Computed values

According to HSE06 on r2SCAN geometries, phosphorus-doped SiGe (F-43m) with a dopant concentration of 3.7×10²⁰ atoms/cm³ (1.56% of the silicon replaced) (ordered-alloy model without spin-orbit coupling, periodic arrangement of neutral dopant atoms, undoped bulk r2SCAN cell dimensions) (remark: not checked against measurements) has a v_doped/v_undoped (band velocity at the Fermi surface, supercell folding corrected) of 0.97, a band-unfolding weight on the Fermi surface of 85 %, a P-projected weight of the band at EF of 5.4 % and a percentage contribution of the replaced atom to the undoped band at the Fermi level of 0.7 %.